Calculated properties

* amorphous In-Ga oxide (In:Ga = 1:2), Ga atom (bonded to 4 O and 1 H; to 4 O without the defect; 1.89 Å from the defect) at interstitial H (charge -1; as H on metal; nearest metals In at 1.8 Å, Ga at 1.9 Å, Ga at 2.6 Å, In at 2.7 Å and Ga at 3.2 Å): HSE06 on r2SCAN geometries (remark: such values missed their lab check; a learned potential made the glass; usually not the lowest form at this charge) gallium-71 quadrupolar coupling C_Q 21.8 MHz
* reaction Ti(N(CH3)2)(NH3)(Cp)* → Ti(N(CH3)2)(Cp)* + NH3* on N/Ti-terminated TiN(100): harmonic transition-state theory on rev-vdW-DF2 (remark: this method missed its lab check on barriers) 200 °C forward rate constant, log10(k/s⁻¹) 12.2, 300 °C forward rate constant, log10(k/s⁻¹) 12.3, 400 °C forward rate constant, log10(k/s⁻¹) 12.4, log10 of the backward rate constant in site⁻¹ s⁻¹ at 300 °C and unit coverages 7.7
* anatase TiO2 (I41/amd), vanadium (V, which isn't a vacancy) on Ti's site, charge 0, spin 1/2, about Cs symmetry, nucleus: O with 2 Ti at 1.91 to 1.96 Å and 1 V at 2.00 Å, 2.0 Å from the atom with the most spin: HSE06 p contribution to the site's PAW-sphere spin magnetisation -0.007 electrons
* moly disilicide (I4/mmm), P in an interstitial position, P_P2 = 1 bar, solid solution only, compounds not considered: PBEsol on rescaled r2SCAN geometries (remark: not checked against measurements) log₁₀ c_eq (dissolved P atoms per host atom, T = 100 °C) -62.9, log₁₀ c_eq (dissolved P atoms per host atom, T = 400 °C) -37.0, log₁₀ c_eq (dissolved P atoms per host atom, T = 800 °C) -24.8
* cristobalite-like germanium(IV) selenide (I4̄2d), Pd in an interstitial position: r2SCAN+rVV10 with HSE06 band edges (remark: a lower state may be missing; less sure for a partly filled d or f shell) trap level E_t − E_v (+/0) 0.97 eV, trap depth E_c − E_t (+/0) 1.41 eV
* F interstitial near the amorphous Al₂O₃/amorphous InGaZn₄O₇ interface, depth 0.3 Å in amorphous Al₂O₃ measured from interface 1, bonds to 2 Al in the +3 charge state and to 1 Al and 1 Zn in the -1 state: HSE06 (remark: one site in one model) net spin magnetic moment in charge state -1 0.00 μ_B, d(F–Al), shortest bond of the F atom, q = -1 1.929 Å, Q(F) from IAO analysis, charge state -1 -0.64 e
* WCl₅(ads) → WCl₄(ads) + Cl(ads) on WSi₂(112) (tetragonal, Si termination, W precoverage 18.5 nm⁻²), 1.24 nm² of surface per periodic cell: RPBE//rev-vdW-DF2 (remark: the layer is metastable; the saddle is mainly another motion than the bond's breaking; further bonds break past the saddle) E_a,app (from the gas-phase reactant) -5.93 eV, change in apparent activation energy relative to the clean surface, both measured from the gas phase -4.58 eV
* AlN (P63mc), recoiling Al atom, wurtzite structure, bonded to 4 N, 192-atom cell at 0 K, kicked about 3° off [000-1], 69° from pointing at a bonded neighbour, on a line that passes 0.2 Å from the N atom 3.1 Å ahead, one trajectory after a recoil of 106 eV: r²SCAN (remark: not checked against measurements) stored defect energy after relaxation 11.96 eV
* HfO₂ on InGaZnO₄ (both amorphous), O atom (bonded to 2 Zn at 1.87 to 2.12 Å, 1 Ga at 1.90 Å and 1 In at 2.29 Å; 4.5 Å from the defect's centre; 1.4 Å into the amorphous InGaZnO4 from the interface) at an O vacancy (charge +2; 2.4 Å into the amorphous InGaZnO4 from the interface) in a stack: HSE06 (remark: one small model of the interface; includes a wider rearrangement of the stack; atoms move off their sites) ground-state IAO charge of O -1.04 e
* the aqueous oxidation of the Si-Si bond of SiH(OH)-Si on an edge of a ten-atom cage cut from silicon and capped with H, as on a (100) face (a cluster model of silicon) by H2O2 with NH3, 3 further explicit waters, etchant at 1 mol/L, its parts already together, multistep oxidation: PBE0-D3(BJ)/SMD//B3LYP-D4 (remark: this method missed its lab check) Gibbs energy of activation at 25 °C taken as the largest increase from the reactants or any preceding minimum 47.7 kJ/mol, log10 of the Eyring rate constant per bond (s⁻¹) at 25 °C and 1 M preassociated etchant 4.4
* amorphous In-Ga-Zn oxide (In:Ga:Zn = 2:1:3), O atom (bonded to 1 In and 2 Ga at 1.82 to 2.15 Å), defect-free, quenched sample 6: r²SCAN (remark: such values missed their lab check; a learned potential made the glass; the sign means little, as η is near 1) ¹⁷O C_Q 4.59 MHz, η (EFG) 0.96
* monoclinic (P21/c) ZrO2 with Na on 6.25% of the cation sites and compensating vacancies on 4.69% of the O sites, stress-free, one quasi-random Zr30Na2O61 cell: LDA (remark: not checked against measurements) average high-frequency dielectric constant ε_∞ 5.05
* breaking of the Ga-O bond by H₃PO₄(aq) in gallium silicate modeled as the cluster Ga(OH)₂(H₂O)-OSi(OH)₃, 3 added explicit waters, c(etchant) = 1 mol/L, via initial addition of the new group to the metal: ωB97M-V/SMD//B3LYP-D4 (remark: this method missed its lab check; includes the metal's uptake of water; the metal may hold too few waters; forms with a further bridge, which can be much lower, were left out) reactant-complex free energy at 25 °C, referenced to the free reactants -25.2 kJ/mol, Gibbs free energy at 25 °C of intermediate Int1 (after the metal binds a new ligand other than water, before bond cleavage) referenced to the infinitely separated reactants -0.5 kJ/mol, G_rel of the 2nd TS (H transfer, 25 °C, reference: reactants at infinite separation) 2.0 kJ/mol, Gibbs free energy of the second intermediate (bond intact, new non-water ligand on the metal) relative to the separated reactants at 25 °C -42.7 kJ/mol, Gibbs energy ΔG at 25 °C of the third intermediate referenced to the separated reactants (uncleaved bond, new ligand other than water at the metal centre) -23.2 kJ/mol, free energy of the Ga–O bond-breaking transition state TS4 relative to the isolated reactants at 25 °C -12.1 kJ/mol
* alpha-beryllium monoxide, substitutional Bi impurity at the Be site: DD-RSH-CAM shortest Bi–O bond length, q = 0 2.12 Å, displacement of Bi from the lattice site in charge state 0 0.19 Å, shortest Bi–O bond length, q = -1 2.14 Å, displacement of Bi from the lattice site in charge state -1 0.27 Å, shortest Bi–O bond length, q = -2 2.13 Å, displacement of Bi from the lattice site in charge state -2 0.30 Å
* 4H-SiC (P63mc), Ge on Si's site next to Mg on Si's site, on the hexagonal site of Si and the quasi-cubic site of Si, net spin 1 μB at charge -1 and 0 μB at charge -2: HSE06 (remark: the pair isn't bound at some charges; such values missed their lab check) emission bandwidth at 0 K for electron capture by a center of charge -1 0.41 eV, PL FWHM (0 K, hole capture, initial charge -2) 0.35 eV
* adatom of fluorine on the (110)-oriented tungsten surface, most favorable site of the most weakly adsorbed atom at a surface coverage of 10.5 F atoms per nm² (6 per supercell), the rest left on the surface: rev-vdW-DF2 F height above the topmost atoms of the clean surface 1.69 Å, distance from the fluorine atom to its nearest tungsten neighbor 2.11 Å, distance from the F atom to its nearest F neighbor 2.56 Å, nearest-neighbor F–F distance between this atom and the rest of the layer 2.56 Å, q_Bader(F) -0.65 e
* atomic oxygen occupying a subsurface interstice of silicon/titanium-terminated TiSi(210), axes b < c < a, the most weakly bound atom of an adsorbed layer of 10.3 O atoms/nm² (10 per cell), with the others left on the surface, most stable site 2.15 to 4.3 Å deep: rev-vdW-DF2 magnitude of the largest host-atom displacement from all O in the simulation cell 0.47 Å, elastic energy stored in the cell's host lattice by all its oxygen atoms 3.48 eV
* α-aluminum(III) oxide, pair made of a substitutional Cl impurity at the O site and a substitutional Ga impurity at the Al site, charge +2, spin 1/2, about C1 symmetry, nucleus: Al with 6 O at 1.81 to 2.02 Å, 1.86 Å from the atom with the most spin: r2SCAN on HSE06 geometries (remark: the sign means little, as η is near 1) aluminum-27 nuclear quadrupole coupling eQV_zz/h -3.22 MHz
* single Cl-for-O substitution in amorphous-phase Ga₂O₃, O site, first coordination shell in the undefected structure: 3 Ga at 1.90, 1.90, 1.98 Å: DD-PBE0 (remark: a learned potential made the glass; not checked against measurements; one site in one model) Fermi level, counted upwards from the conduction band minimum, at which the ion takes two electrons and parts into a neutral O vacancy and a distant ion (charge +1) -0.74 eV
* the reaction Ta(CH3)3Cl2* → Ta(CH3)2Cl2* + CH3* on Al-terminated Al3Ta(110) precovered with 5.0 C2H5 per nm², 1.4 nm² cell: harmonic transition-state theory on rev-vdW-DF2 (remark: this method missed its lab check on clean surfaces' barriers; the barrier may be too high, as the path starts above the reactants' lowest state; a lower path may have been missed; may be too fast, as any rise to the separated fragments isn't counted; DFT didn't follow the whole path) 200 °C forward rate constant, log10(k/s⁻¹) -4.5, 300 °C forward rate constant, log10(k/s⁻¹) -1.6, 400 °C forward rate constant, log10(k/s⁻¹) 0.4, log10 of the reactive sticking probability at 300 °C, assuming no blocking by the layer -15.5
* zinc-blende ZnS (F-43m), C on Zn's site: r²SCAN C site-projected magnetic moment inside the PAW augmentation sphere, defect charge -1 0.40 μ_B
* wurtzite gallium mononitride (P6₃mc), pair made of a substitutional Li impurity at the Ga site and H in an interstitial position, charge 0, spin 1/2, about Cs symmetry, nucleus: Ga with 4 N at 1.94 to 1.95 Å, 4.76 Å from the atom with the most spin, mean of 2 alike: HSE06 (remark: the isotropic part lacks core polarization) isotropic hyperfine parameter a(⁶⁹Ga) -5.00 MHz, axial hyperfine coupling constant b of ⁶⁹Ga (with A∥ = a + 2b) 2.17 MHz
* amorphous In-Zn oxide (In:Zn = 1:2), O atom (bonded to 1 In and 3 Zn; 2.64 Å from the defect) at interstitial H (charge -1; as H on metal; nearest metals In at 1.8 Å, Zn at 1.9 Å, Zn at 2.1 Å, In at 2.9 Å and In at 2.9 Å): r²SCAN (remark: such values missed their lab check; a learned potential made the glass; usually not the lowest form at this charge) ¹⁷O C_Q 1.02 MHz, η (EFG) 0.84
* structurally distorted (100)-oriented cubic TaN with a bare surface, surface Ta atom (bonded to 5 N, and to F of the adsorbate; 0.5 Å below the adsorbate-free surface's top heavy atom) beside reacted CF (split into C (on N and Ta) and F (on Ta)), adsorbed at an areal density of 0.65/nm²: r2SCAN ΔSCF on r2SCAN+rVV10 geometries (remark: its lab check passed, but had no case like this; the thin slab distorts; the surface is metastable, as it has a lower form; the slab is probably too thin, so it may be 0.4 eV off; other products may be lower) Ta 4f7/2 core-level shift with respect to the substrate line 0.37 eV, Ta 4f7/2 initial-state shift vs. the substrate line 0.23 eV, final-state contribution to the Ta 4f7/2 core-level shift relative to the substrate peak 0.14 eV